DFT results

With DFT (PBE), we obtain for the Zn_Ga defect (site 1 of 2) in AlGa2N6Sc3 (#156) (1 in 6) (remark: doubtful) a net magnetic moment of the simulation cell (spin only) of 0.987 μB.

Calculations on the Cl_O defect in a sheet of BrOV (25% Cl) with HSE06 hybrid DFT yield a net magnetic moment of the simulation cell (spin only) of 9 μB and a maximum atom-resolved spin moment of 1.978 μB.

With r2SCANh, we obtain for the F_O defect in N-phase NaNbO3 (1 in 18) (remark: doubtful) a net magnetic moment of the simulation cell (spin only) of 1 μB.

Calculations on a neutral Si interstitial in open-framework Si (Si24) (Cmcm) (36-atom cell) with PBE0 (remark: doubtful) yield a net magnetic moment of the simulation cell (spin only) of 0.500 μB and a maximum atom-resolved spin moment of 0.083 μB.

Calculations on the Al_As^{0} defect (next to 1 Al and 3 In) in AlAs5Ga2In2 (#160) (40-atom cell) with DFT (PBE) (remark: doubtful) yield a net magnetic moment of the simulation cell (spin only) of 0.203 μB and a maximum atom-resolved spin moment of 0.017 μB.

Calculations on I substituting for Se in RuSe2 (Pnnm) (6.25% I) with mBJ (remark: doubtful: the moment doesn't fit the electron count, so bands are partly filled on this k-mesh) yield a net magnetic moment of the simulation cell (spin only) of 0.853 μB and a maximum atom-resolved spin moment of 0.288 μB.

With PBE+D3(BJ), we obtain for the Cl_Te defect in ordered GaTe0.25Se0.75 (#156) (1 in 4) (remark: doubtful) a net magnetic moment of the simulation cell (spin only) of 0.223 μB and a maximum atom-resolved spin moment of 0.017 μB.

With r2SCAN meta-GGA, we obtain for the P_O defect (site 2 of 6) in NbO5Ta (#10) (1 in 20) a net magnetic moment of the simulation cell (spin only) of 1 μB and a maximum atom-resolved spin moment of 0.452 μB.

Calculations on the N_S defect (6-fold site) in GeRb2S3 (#12) (5.56% N) with DFT (PBE) yield a net magnetic moment of the simulation cell (spin only) of 1.005 μB and a maximum atom-resolved spin moment of 0.554 μB.

Calculations on the Al_C defect in CCsNS (#62) (1 in 8) with r2SCAN meta-GGA yield a net magnetic moment of the simulation cell (spin only) of 1 μB and a maximum atom-resolved spin moment of 0.572 μB.

With DFT (PBEsol), we obtain for the B_C defect (site 1 of 2) in CO4Si (#1) (1 in 4) a net magnetic moment of the simulation cell (spin only) of 1 μB and a maximum atom-resolved spin moment of 0.159 μB.

Calculations on the V_Ge^{0} defect (site 2 of 5) in ordered Si0.5Ge2.5N4 (#6) (28-atom cell) with r2SCAN meta-GGA yield a net magnetic moment of the simulation cell (spin only) of 4 μB and a maximum atom-resolved spin moment of 0.749 μB.

Calculations on the Ga_i^{0} defect in Al3AsGa2Sb4 (#8) (30-atom cell) with HSEsol (remark: doubtful) yield a net magnetic moment of the simulation cell (spin only) of 0.499 μB and a maximum atom-resolved spin moment of 0.026 μB.

Calculations on the Ti_Nb defect in Li2NbO6Ta (#148) (1 in 4) with DFT (PBEsol) (remark: doubtful: the moment doesn't fit the electron count, so bands are partly filled on this k-mesh) yield a net magnetic moment of the simulation cell (spin only) of 0.532 μB and a maximum atom-resolved spin moment of 0.033 μB.

With vdW-DF-C09, we obtain for the In_Si defect in Mg2O6SiTi (#146) (1 in 4) a net magnetic moment of the simulation cell (spin only) of 0.999 μB and a maximum atom-resolved spin moment of 0.119 μB.

With DFT (PBEsol), we obtain for the V_In^{0} defect in InN4Sc2Y (#166) (32-atom cell) (remark: doubtful) a net magnetic moment of the simulation cell (spin only) of 0.205 μB and a maximum atom-resolved spin moment of 0.017 μB.

Calculations on the V_O^{0} defect (site 5 of 8) in HfO8Ti2Zr (#25) (24-atom cell) with r2SCAN meta-GGA (remark: doubtful: the moment doesn't fit the electron count, so bands are partly filled on this k-mesh) yield a net magnetic moment of the simulation cell (spin only) of 0.684 μB and a maximum atom-resolved spin moment of 0.053 μB.

Calculations on the C_N defect (site 2 of 8) in ordered Ga0.125Al0.875N (#6) (12.5% C) with PBE+D3(BJ) (remark: doubtful) yield a net magnetic moment of the simulation cell (spin only) of 0.243 μB and a maximum atom-resolved spin moment of 0.101 μB.

Calculations on the V_Zn^{0} defect in ordered Mg0.5Zn0.5O (#166) (28-atom cell) with r2SCAN+D3(BJ) yield a net magnetic moment of the simulation cell (spin only) of 2 μB and a maximum atom-resolved spin moment of 0.156 μB.

With DFT (PBEsol), we obtain for the N_O defect in Bi2O2S (#139) (1 in 10) a net magnetic moment of the simulation cell (spin only) of 0.999 μB and a maximum atom-resolved spin moment of 0.127 μB.

Calculations on a neutral Ti vacancy in rutile TiO2 (P42/mnm) (24-atom cell) with DFT-LDA yield a net magnetic moment of the simulation cell (spin only) of 0.009 μB and a maximum atom-resolved spin moment of 0.024 μB.

Calculations on the Si_N defect (next to 1 In, 2 Sc and 3 Y) in InN4ScY2 (#119) (1 in 16) with r2SCAN meta-GGA (remark: doubtful: the moment doesn't fit the electron count, so bands are partly filled on this k-mesh) yield a net magnetic moment of the simulation cell (spin only) of 0.556 μB and a maximum atom-resolved spin moment of 0.096 μB.

With DFT (PBE), we obtain for the V_Cd^{0} defect (site 3 of 6) in Cd6SSe4Te (#156) (36-atom cell) (remark: doubtful) a net magnetic moment of the simulation cell (spin only) of 0.209 μB and a maximum atom-resolved spin moment of 0.022 μB.

With DFT (PBE), we obtain for the O_N defect (site 2 of 4) in α-Ge3N4 (1 in 16) (remark: doubtful) a net magnetic moment of the simulation cell (spin only) of 0.184 μB and a maximum atom-resolved spin moment of 0.013 μB.